Relaxed structures from a DFT study of interstitial Ni at the Si core of the Frank partial of vacancy type in SiC (P63mc)

They can include metastable forms and reference structures, such as a clean host or a free molecule. Learned potentials proposed many of the starting structures, and made any amorphous part.

The defect in the perfect supercell (C384NiSi384, charge +1, net moment 1 μB), relaxed in r2SCAN:
769
Lattice="15.992 -20.1532 0 15.992 20.1532 0 0 0 12.3107" pbc="T T T"
C 17.774 -15.709 0.006
Si 15.984 -15.103 0.013
C 10.659 -13.225 0.001
C 15.991 -13.223 0.002
C 21.325 -13.223 0
Si 14.211 -12.588 0.002
Si 19.551 -12.587 0.001
C 8.884 -10.701 0.001
C 14.215 -10.697 0.001
C 19.547 -10.697 0
Si 10.659 -10.075 0.001
Si 15.992 -10.072 0
Si 21.325 -10.074 0
C 10.661 -8.188 0.001
C 15.992 -8.187 0
C 21.323 -8.187 0
Si 7.109 -7.561 0
Si 12.438 -7.556 0
Si 17.769 -7.555 0
Si 23.1 -7.557 0
C 7.11 -5.666 0
C 12.439 -5.662 0
C 17.769 -5.662 0
C 23.099 -5.663 0.001
Si 5.334 -5.047 0.001
Si 10.663 -5.039 0
Si 15.992 -5.038 0
Si 21.322 -5.039 0
Si 26.651 -5.043 0.001
C 5.335 -3.157 0.001
C 10.663 -3.151 0
C 15.992 -3.15 0
C 21.322 -3.15 0
C 26.651 -3.153 0.001
Si 3.561 -2.54 0.007
Si 8.888 -2.521 0
Si 14.216 -2.519 0
Si 19.544 -2.519 0
Si 24.872 -2.521 0.001
C 3.57 -0.641 0.016
C 8.887 -0.625 0
C 14.216 -0.625 0
C 19.545 -0.625 0
C 24.872 -0.626 0.001
C 30.179 -0.648 0.007
Si 5.348 -0.004 0.004
Si 10.666 -0.002 0
Si 15.993 -0.001 0
Si 21.32 -0.001 0
Si 26.645 -0.003 0.003
C 5.34 1.888 0.001
C 10.665 1.887 0
C 15.992 1.887 0
C 21.32 1.887 0
C 26.643 1.887 0.003
Si 7.123 2.521 0
Si 12.442 2.518 0
Si 17.768 2.518 0
Si 23.094 2.519 0.001
Si 28.408 2.524 0.011
C 7.112 4.415 0
C 12.44 4.413 0
C 17.769 4.413 0
C 23.098 4.413 0.001
C 28.426 4.418 0.002
Si 5.341 5.045 0.002
Si 10.665 5.038 0
Si 15.992 5.036 0
Si 21.32 5.037 0.001
Si 26.644 5.041 0.002
C 10.662 6.926 0
C 15.992 6.924 0
C 21.322 6.925 0.001
Si 8.887 7.558 0
Si 14.216 7.555 0
Si 19.545 7.555 0
Si 24.872 7.559 0.001
C 14.215 9.45 0
C 19.546 9.45 0
C 8.885 9.452 0
Si 10.662 10.074 0
Si 15.992 10.071 0.001
Si 21.322 10.073 0.001
C 10.66 11.963 0.001
C 15.992 11.96 0.001
C 21.324 11.962 0.001
Si 12.437 12.59 0.001
Si 17.769 12.588 0.001
C 12.436 14.485 0.002
C 17.769 14.484 0.001
Si 15.99 15.099 0.004
C 15.988 16.991 0.006
Si 14.202 17.609 0.003
C 15.94 -18.298 0.099
Si 17.855 -17.559 0.067
Si 15.951 20.07 0.07
C 15.096 -15.733 1.548
Si 13.317 -15.107 1.544
C 13.324 -13.222 1.54
C 18.66 -13.216 1.542
Si 11.545 -12.591 1.54
Si 16.88 -12.587 1.541
C 11.549 -10.699 1.539
C 16.881 -10.697 1.539
C 22.212 -10.699 1.539
Si 7.995 -10.078 1.54
Si 13.325 -10.073 1.54
Si 18.658 -10.072 1.539
C 7.996 -8.19 1.54
C 13.326 -8.187 1.539
C 18.657 -8.186 1.539
C 23.988 -8.189 1.539
Si 9.773 -7.558 1.539
Si 15.103 -7.555 1.539
Si 20.434 -7.555 1.539
Si 25.764 -7.559 1.539
C 9.774 -5.663 1.539
C 15.104 -5.662 1.539
C 20.434 -5.662 1.539
C 25.764 -5.664 1.54
Si 7.998 -5.042 1.539
Si 13.327 -5.038 1.539
Si 18.657 -5.038 1.539
Si 23.986 -5.04 1.54
C 2.669 -3.163 1.543
C 7.999 -3.152 1.539
C 13.328 -3.15 1.539
C 18.657 -3.15 1.539
C 23.986 -3.151 1.54
C 29.313 -3.159 1.544
Si 6.224 -2.524 1.54
Si 11.552 -2.52 1.539
Si 16.88 -2.519 1.539
Si 22.209 -2.52 1.539
Si 27.536 -2.525 1.542
C 6.226 -0.627 1.541
C 11.552 -0.625 1.538
C 16.88 -0.625 1.539
C 22.208 -0.625 1.539
C 27.532 -0.627 1.543
Si 2.67 -0.012 1.545
Si 8.005 -0.003 1.54
Si 13.329 -0.001 1.539
Si 18.656 -0.001 1.539
Si 23.983 -0.002 1.54
Si 29.302 -0.005 1.549
C 8.002 1.887 1.539
C 13.329 1.887 1.538
C 18.656 1.887 1.539
C 23.982 1.887 1.54
C 29.302 1.887 1.546
Si 4.466 2.523 1.546
Si 9.78 2.519 1.539
Si 15.105 2.518 1.539
Si 20.432 2.518 1.539
Si 25.754 2.52 1.542
C 4.446 4.417 1.539
C 9.776 4.413 1.539
C 15.104 4.413 1.539
C 20.433 4.413 1.539
C 25.761 4.414 1.54
Si 8.002 5.04 1.539
Si 13.329 5.036 1.539
Si 18.656 5.036 1.539
Si 23.983 5.038 1.54
C 7.998 6.927 1.539
C 13.327 6.925 1.539
C 18.657 6.925 1.539
C 23.986 6.926 1.54
Si 6.223 7.561 1.539
Si 11.551 7.556 1.539
Si 16.88 7.555 1.539
Si 22.209 7.556 1.54
C 16.881 9.449 1.539
C 11.55 9.45 1.539
C 22.211 9.451 1.54
Si 7.997 10.077 1.539
Si 13.327 10.072 1.539
Si 18.657 10.072 1.54
C 13.326 11.961 1.54
C 18.658 11.961 1.54
Si 15.102 12.588 1.54
Si 20.435 12.59 1.54
C 15.101 14.483 1.542
C 20.436 14.485 1.54
Si 13.323 15.104 1.542
Si 18.659 15.101 1.541
Si 16.884 17.608 1.55
Si 15.075 -17.62 1.576
Si 18.668 -15.093 1.554
C 0.897 -0.649 1.565
C 2.683 1.884 1.567
C 15.993 -18.266 3.086
Si 17.769 -17.629 3.091
C 17.769 -15.735 3.078
Si 15.99 -15.105 3.083
C 10.659 -13.226 3.078
C 15.992 -13.221 3.079
C 21.325 -13.224 3.078
Si 14.213 -12.59 3.079
Si 19.551 -12.586 3.08
C 8.884 -10.701 3.078
C 14.215 -10.698 3.078
C 19.547 -10.696 3.078
Si 10.66 -10.075 3.078
Si 15.991 -10.072 3.078
Si 21.325 -10.073 3.078
C 10.661 -8.188 3.078
C 15.992 -8.186 3.078
C 21.323 -8.187 3.078
Si 7.108 -7.56 3.078
Si 12.438 -7.556 3.078
Si 17.769 -7.554 3.078
Si 23.1 -7.557 3.078
C 7.109 -5.664 3.078
C 12.439 -5.662 3.078
C 17.769 -5.662 3.078
C 23.099 -5.663 3.078
Si 5.333 -5.044 3.078
Si 10.663 -5.04 3.078
Si 15.992 -5.038 3.078
Si 21.322 -5.038 3.078
Si 26.651 -5.043 3.079
C 5.333 -3.153 3.078
C 10.663 -3.151 3.078
C 15.992 -3.15 3.078
C 21.321 -3.15 3.078
C 26.65 -3.153 3.08
Si 3.558 -2.527 3.08
Si 8.888 -2.521 3.078
Si 14.216 -2.519 3.078
Si 19.544 -2.519 3.078
Si 24.872 -2.521 3.079
C 3.558 -0.628 3.08
C 8.889 -0.626 3.078
C 14.216 -0.625 3.077
C 19.544 -0.625 3.078
C 24.871 -0.626 3.079
C 30.205 -0.627 3.079
Si 5.338 -0.004 3.079
Si 10.666 -0.002 3.078
Si 15.993 -0.001 3.078
Si 21.319 -0.001 3.078
Si 26.644 -0.003 3.081
C 5.341 1.886 3.08
C 10.665 1.887 3.077
C 15.993 1.887 3.078
C 21.32 1.887 3.078
C 26.644 1.887 3.081
Si 7.119 2.52 3.079
Si 12.443 2.518 3.077
Si 17.768 2.518 3.078
Si 23.093 2.519 3.079
Si 28.414 2.522 3.085
C 7.111 4.414 3.077
C 12.44 4.413 3.078
C 17.769 4.412 3.078
C 23.097 4.413 3.078
C 28.425 4.416 3.08
Si 5.338 5.042 3.079
Si 10.665 5.037 3.078
Si 15.992 5.036 3.078
Si 21.32 5.037 3.078
Si 26.646 5.041 3.079
C 10.663 6.926 3.077
C 15.992 6.924 3.078
C 21.322 6.925 3.078
Si 8.888 7.558 3.077
Si 14.216 7.555 3.078
Si 19.545 7.555 3.078
Si 24.873 7.558 3.078
C 14.215 9.449 3.078
C 19.546 9.45 3.078
C 8.885 9.452 3.078
Si 10.662 10.074 3.078
Si 15.992 10.071 3.078
Si 21.322 10.073 3.078
C 10.66 11.963 3.078
C 15.992 11.96 3.079
C 21.323 11.962 3.079
Si 12.437 12.59 3.079
Si 17.769 12.589 3.079
C 12.436 14.486 3.08
C 17.768 14.484 3.079
Si 15.99 15.103 3.081
C 15.989 16.993 3.083
Si 14.212 17.626 3.08
Si 15.989 20.147 3.09
Si 15.096 -17.63 4.614
C 15.101 -15.736 4.617
Si 13.321 -15.11 4.617
Si 18.662 -15.108 4.616
C 13.325 -13.224 4.617
C 18.659 -13.222 4.616
Si 11.547 -12.593 4.617
Si 16.882 -12.588 4.616
C 11.549 -10.7 4.617
C 16.881 -10.697 4.617
C 22.212 -10.699 4.616
Si 7.995 -10.078 4.617
Si 13.325 -10.074 4.617
Si 18.658 -10.071 4.616
C 7.996 -8.189 4.617
C 13.327 -8.187 4.617
C 18.657 -8.185 4.617
C 23.988 -8.189 4.617
Si 9.773 -7.558 4.617
Si 15.103 -7.555 4.617
Si 20.434 -7.555 4.617
Si 25.764 -7.559 4.617
C 9.774 -5.663 4.617
C 15.104 -5.662 4.617
C 20.434 -5.662 4.617
C 25.763 -5.664 4.617
Si 7.998 -5.041 4.617
Si 13.327 -5.038 4.617
Si 18.657 -5.038 4.617
Si 23.986 -5.04 4.617
C 2.666 -3.154 4.617
C 7.998 -3.152 4.617
C 13.328 -3.15 4.617
C 18.657 -3.15 4.617
C 23.986 -3.151 4.617
C 29.316 -3.154 4.618
Si 6.223 -2.523 4.617
Si 11.552 -2.52 4.616
Si 16.88 -2.519 4.617
Si 22.208 -2.52 4.617
Si 27.538 -2.523 4.618
C 0.89 -0.629 4.619
C 6.223 -0.627 4.616
C 11.553 -0.625 4.616
C 16.88 -0.625 4.617
C 22.208 -0.625 4.617
C 27.538 -0.626 4.617
Si 2.668 -0.005 4.617
Si 8.003 -0.003 4.616
Si 13.33 -0.001 4.616
Si 18.656 -0.001 4.617
Si 23.982 -0.002 4.617
Si 29.312 -0.003 4.618
C 2.671 1.887 4.617
C 8.003 1.887 4.615
C 13.329 1.887 4.616
C 18.656 1.887 4.617
C 23.982 1.887 4.618
C 29.314 1.888 4.617
Si 4.45 2.521 4.615
Si 9.78 2.519 4.616
Si 15.105 2.518 4.616
Si 20.431 2.518 4.617
Si 25.755 2.52 4.618
C 4.444 4.415 4.615
C 9.776 4.413 4.616
C 15.104 4.412 4.617
C 20.433 4.413 4.617
C 25.761 4.414 4.617
Si 8.002 5.039 4.616
Si 13.329 5.036 4.616
Si 18.656 5.036 4.617
Si 23.983 5.038 4.617
C 7.998 6.927 4.616
C 13.327 6.925 4.617
C 18.657 6.924 4.617
C 23.986 6.926 4.617
Si 6.224 7.561 4.616
Si 11.552 7.556 4.616
Si 16.88 7.554 4.617
Si 22.209 7.556 4.617
C 16.881 9.449 4.617
C 11.55 9.45 4.617
C 22.211 9.451 4.617
Si 7.998 10.077 4.616
Si 13.327 10.072 4.617
Si 18.657 10.072 4.617
C 13.326 11.961 4.617
C 18.658 11.961 4.617
Si 15.102 12.588 4.618
Si 20.435 12.591 4.617
C 15.101 14.484 4.618
C 20.435 14.488 4.617
Si 13.324 15.108 4.618
Si 18.658 15.107 4.617
Si 16.881 17.625 4.618
C 15.993 -18.265 6.142
Si 17.77 -17.629 6.141
Si 15.992 -15.104 6.15
C 5.34 1.887 6.15
Si 15.989 20.149 6.146
C 17.77 -15.735 6.154
C 10.659 -13.226 6.156
C 15.993 -13.221 6.154
C 21.325 -13.224 6.154
Si 14.213 -12.59 6.155
Si 19.551 -12.586 6.152
C 8.884 -10.701 6.156
C 14.215 -10.698 6.155
C 19.547 -10.696 6.154
Si 10.66 -10.076 6.155
Si 15.992 -10.072 6.155
Si 21.325 -10.073 6.155
C 10.661 -8.188 6.155
C 15.992 -8.186 6.155
C 21.323 -8.187 6.155
Si 7.108 -7.56 6.155
Si 12.438 -7.556 6.155
Si 17.769 -7.554 6.155
Si 23.1 -7.557 6.155
C 7.108 -5.664 6.155
C 12.439 -5.662 6.155
C 17.769 -5.661 6.156
C 23.099 -5.663 6.156
Si 5.332 -5.044 6.155
Si 10.663 -5.04 6.155
Si 15.992 -5.038 6.155
Si 21.322 -5.038 6.156
Si 26.651 -5.042 6.156
C 5.333 -3.153 6.155
C 10.663 -3.151 6.155
C 15.992 -3.15 6.155
C 21.321 -3.15 6.156
C 26.651 -3.152 6.156
Si 3.558 -2.526 6.154
Si 8.888 -2.521 6.155
Si 14.216 -2.519 6.155
Si 19.544 -2.519 6.156
Si 24.872 -2.521 6.156
C 3.557 -0.627 6.155
C 8.889 -0.626 6.154
C 14.216 -0.625 6.155
C 19.544 -0.625 6.156
C 24.872 -0.626 6.155
C 30.206 -0.626 6.156
Si 5.338 -0.004 6.153
Si 10.667 -0.002 6.154
Si 15.993 -0.001 6.155
Si 21.319 -0.001 6.156
Si 26.645 -0.002 6.154
C 10.667 1.887 6.154
C 15.992 1.887 6.155
C 21.32 1.887 6.156
C 26.646 1.887 6.155
Si 7.119 2.52 6.152
Si 12.443 2.518 6.155
Si 17.768 2.518 6.156
Si 23.093 2.519 6.156
Si 28.418 2.522 6.15
C 7.111 4.414 6.154
C 12.44 4.413 6.155
C 17.769 4.412 6.156
C 23.097 4.413 6.156
C 28.426 4.415 6.155
Si 5.338 5.043 6.152
Si 10.666 5.038 6.154
Si 15.992 5.036 6.155
Si 21.32 5.037 6.156
Si 26.647 5.041 6.155
C 10.663 6.926 6.155
C 15.992 6.924 6.156
C 21.322 6.925 6.156
Si 8.888 7.558 6.155
Si 14.216 7.555 6.155
Si 19.545 7.555 6.156
Si 24.873 7.558 6.156
C 14.215 9.449 6.156
C 19.546 9.45 6.156
C 8.885 9.452 6.155
Si 10.662 10.074 6.155
Si 15.992 10.071 6.156
Si 21.322 10.073 6.156
C 10.661 11.963 6.156
C 15.992 11.96 6.156
C 21.323 11.962 6.155
Si 12.437 12.591 6.155
Si 17.769 12.589 6.155
C 12.436 14.486 6.155
C 17.768 14.485 6.155
Si 15.99 15.104 6.155
C 15.99 16.996 6.155
Si 14.213 17.627 6.156
Si 15.087 -17.619 7.651
C 15.098 -15.732 7.686
Si 13.318 -15.107 7.691
Si 18.669 -15.094 7.68
C 13.325 -13.223 7.694
C 18.66 -13.216 7.691
Si 11.545 -12.592 7.694
Si 16.882 -12.586 7.691
C 11.549 -10.699 7.695
C 16.881 -10.697 7.694
C 22.212 -10.699 7.693
Si 7.995 -10.078 7.694
Si 13.325 -10.073 7.694
Si 18.659 -10.072 7.693
C 7.996 -8.19 7.694
C 13.326 -8.187 7.694
C 18.657 -8.186 7.694
C 23.988 -8.188 7.694
Si 9.773 -7.558 7.694
Si 15.103 -7.555 7.694
Si 20.435 -7.555 7.694
Si 25.764 -7.559 7.694
C 9.774 -5.663 7.694
C 15.104 -5.662 7.694
C 20.434 -5.662 7.695
C 25.764 -5.664 7.695
Si 7.998 -5.042 7.694
Si 13.327 -5.038 7.694
Si 18.657 -5.038 7.694
Si 23.986 -5.04 7.695
C 2.667 -3.159 7.692
C 7.999 -3.152 7.694
C 13.328 -3.15 7.694
C 18.657 -3.15 7.695
C 23.986 -3.151 7.695
C 29.315 -3.157 7.693
Si 6.224 -2.524 7.693
Si 11.552 -2.52 7.694
Si 16.88 -2.519 7.694
Si 22.209 -2.52 7.695
Si 27.536 -2.524 7.694
C 0.895 -0.639 7.678
C 6.227 -0.627 7.69
C 11.552 -0.625 7.694
C 16.88 -0.625 7.694
C 22.209 -0.625 7.695
C 27.535 -0.626 7.693
Si 2.671 -0.009 7.691
Si 8.005 -0.002 7.691
Si 13.329 -0.001 7.694
Si 18.656 -0.001 7.695
Si 23.983 -0.002 7.694
Si 29.304 -0.004 7.687
C 2.68 1.885 7.675
C 8.006 1.887 7.689
C 13.329 1.887 7.694
C 18.656 1.887 7.695
C 23.983 1.887 7.694
C 29.311 1.889 7.691
Si 4.464 2.524 7.684
Si 9.782 2.519 7.692
Si 15.105 2.518 7.694
Si 20.431 2.518 7.695
Si 25.754 2.52 7.692
C 4.446 4.418 7.692
C 9.776 4.413 7.693
C 15.104 4.412 7.694
C 20.433 4.413 7.695
C 25.761 4.414 7.694
Si 8.003 5.04 7.692
Si 13.329 5.036 7.694
Si 18.656 5.036 7.695
Si 23.983 5.038 7.695
C 7.998 6.927 7.693
C 13.327 6.925 7.694
C 18.657 6.924 7.695
C 23.986 6.926 7.694
Si 6.224 7.562 7.692
Si 11.552 7.556 7.694
Si 16.88 7.555 7.694
Si 22.209 7.556 7.694
C 16.881 9.449 7.695
C 11.55 9.45 7.694
C 22.211 9.451 7.694
Si 7.998 10.077 7.694
Si 13.327 10.072 7.694
Si 18.657 10.072 7.695
C 13.326 11.961 7.694
C 18.658 11.961 7.695
Si 15.103 12.588 7.694
Si 20.435 12.59 7.694
C 15.101 14.484 7.694
C 20.436 14.486 7.694
Si 13.324 15.106 7.693
Si 18.659 15.103 7.693
Si 16.883 17.614 7.689
C 15.946 -18.258 9.155
Si 17.813 -17.565 9.154
C 17.774 -15.712 9.225
Si 15.986 -15.099 9.222
C 10.659 -13.225 9.233
C 15.991 -13.22 9.231
C 21.325 -13.222 9.231
Si 14.211 -12.587 9.232
Si 19.551 -12.587 9.231
C 8.884 -10.701 9.233
C 14.215 -10.697 9.233
C 19.547 -10.697 9.233
Si 10.659 -10.075 9.233
Si 15.992 -10.072 9.233
Si 21.325 -10.074 9.233
C 10.661 -8.188 9.233
C 15.992 -8.187 9.233
C 21.323 -8.187 9.233
Si 7.108 -7.56 9.233
Si 12.438 -7.556 9.233
Si 17.769 -7.555 9.233
Si 23.1 -7.557 9.233
C 7.11 -5.665 9.233
C 12.439 -5.662 9.233
C 17.769 -5.662 9.233
C 23.099 -5.663 9.233
Si 5.334 -5.047 9.233
Si 10.663 -5.039 9.233
Si 15.992 -5.038 9.233
Si 21.322 -5.039 9.233
Si 26.651 -5.043 9.233
C 5.335 -3.156 9.232
C 10.663 -3.151 9.233
C 15.992 -3.15 9.233
C 21.322 -3.15 9.233
C 26.651 -3.152 9.233
Si 3.56 -2.538 9.228
Si 8.888 -2.521 9.233
Si 14.216 -2.519 9.233
Si 19.544 -2.519 9.233
Si 24.872 -2.521 9.233
C 3.57 -0.639 9.218
C 8.888 -0.625 9.232
C 14.216 -0.625 9.233
C 19.545 -0.625 9.233
C 24.873 -0.626 9.233
C 30.186 -0.64 9.23
Si 5.349 -0.003 9.227
Si 10.666 -0.002 9.232
Si 15.992 -0.001 9.233
Si 21.32 -0.001 9.233
Si 26.645 -0.003 9.232
C 5.35 1.888 9.221
C 10.665 1.887 9.232
C 15.992 1.887 9.233
C 21.32 1.887 9.233
C 26.643 1.887 9.231
Si 7.127 2.521 9.226
Si 12.442 2.518 9.233
Si 17.768 2.518 9.233
Si 23.094 2.519 9.233
Si 28.408 2.524 9.222
C 7.113 4.415 9.231
C 12.44 4.413 9.233
C 17.769 4.413 9.233
C 23.098 4.413 9.233
C 28.426 4.417 9.232
Si 5.341 5.046 9.228
Si 10.665 5.038 9.232
Si 15.992 5.036 9.233
Si 21.32 5.037 9.233
Si 26.645 5.042 9.233
C 10.662 6.926 9.233
C 15.992 6.924 9.233
C 21.322 6.925 9.233
Si 8.887 7.558 9.232
Si 14.216 7.555 9.233
Si 19.545 7.555 9.233
Si 24.872 7.559 9.233
C 14.215 9.45 9.233
C 19.546 9.45 9.233
C 8.885 9.452 9.233
Si 10.662 10.074 9.233
Si 15.992 10.071 9.233
Si 21.322 10.073 9.233
C 10.661 11.963 9.233
C 15.992 11.96 9.233
C 21.323 11.962 9.233
Si 12.437 12.59 9.233
Si 17.769 12.588 9.233
C 12.436 14.485 9.233
C 17.769 14.485 9.233
Si 15.99 15.101 9.232
C 15.989 16.993 9.232
Si 14.205 17.614 9.234
Si 15.955 20.092 9.175
Si 14.999 -17.558 10.726
Ni 16.856 -18.753 10.807
C 15.093 -15.709 10.772
Si 13.305 -15.094 10.773
Si 18.673 -15.099 10.77
C 13.322 -13.216 10.772
C 18.66 -13.22 10.771
Si 11.542 -12.588 10.772
Si 16.881 -12.589 10.773
C 11.548 -10.697 10.772
C 16.881 -10.699 10.772
C 22.212 -10.699 10.772
Si 7.995 -10.078 10.772
Si 13.325 -10.073 10.772
Si 18.658 -10.072 10.772
C 7.996 -8.19 10.772
C 13.326 -8.187 10.772
C 18.657 -8.187 10.772
C 23.988 -8.189 10.772
Si 9.773 -7.558 10.772
Si 15.103 -7.555 10.772
Si 20.434 -7.555 10.772
Si 25.765 -7.559 10.772
C 9.774 -5.663 10.772
C 15.104 -5.662 10.772
C 20.434 -5.662 10.772
C 25.764 -5.664 10.773
Si 7.998 -5.042 10.772
Si 13.327 -5.038 10.772
Si 18.657 -5.038 10.772
Si 23.986 -5.04 10.772
C 2.67 -3.16 10.773
C 7.998 -3.152 10.772
C 13.328 -3.15 10.772
C 18.657 -3.15 10.772
C 23.986 -3.151 10.772
C 29.313 -3.162 10.772
Si 6.223 -2.525 10.772
Si 11.552 -2.52 10.772
Si 16.88 -2.519 10.772
Si 22.209 -2.52 10.772
Si 27.535 -2.525 10.773
C 0.887 -0.681 10.78
C 6.223 -0.626 10.771
C 11.552 -0.625 10.771
C 16.88 -0.625 10.772
C 22.209 -0.625 10.772
C 27.536 -0.627 10.773
Si 2.737 -0.062 10.773
Si 8.004 -0.002 10.771
Si 13.329 -0.001 10.772
Si 18.656 -0.001 10.772
Si 23.983 -0.002 10.772
Si 29.308 -0.011 10.774
C 2.757 1.891 10.774
C 8.002 1.888 10.77
C 13.328 1.887 10.772
C 18.657 1.887 10.772
C 23.984 1.887 10.772
C 29.284 1.884 10.775
Si 4.492 2.533 10.758
Si 9.781 2.519 10.771
Si 15.105 2.518 10.772
Si 20.432 2.518 10.772
Si 25.756 2.52 10.773
C 4.454 4.42 10.769
C 9.776 4.413 10.771
C 15.104 4.413 10.772
C 20.433 4.413 10.772
C 25.762 4.414 10.773
Si 8.002 5.04 10.771
Si 13.329 5.036 10.772
Si 18.656 5.036 10.772
Si 23.983 5.038 10.772
C 7.998 6.927 10.771
C 13.327 6.925 10.772
C 18.657 6.925 10.772
C 23.986 6.926 10.772
Si 6.223 7.561 10.771
Si 11.551 7.556 10.772
Si 16.88 7.555 10.772
Si 22.209 7.556 10.772
C 16.88 9.449 10.772
C 11.55 9.45 10.772
C 22.211 9.451 10.772
Si 7.997 10.077 10.772
Si 13.327 10.072 10.772
Si 18.657 10.071 10.772
C 13.326 11.961 10.772
C 18.658 11.961 10.772
Si 15.103 12.588 10.773
Si 20.436 12.589 10.772
C 15.102 14.484 10.773
C 20.437 14.485 10.772
Si 13.323 15.102 10.772
Si 18.66 15.101 10.773
Si 16.88 17.598 10.775
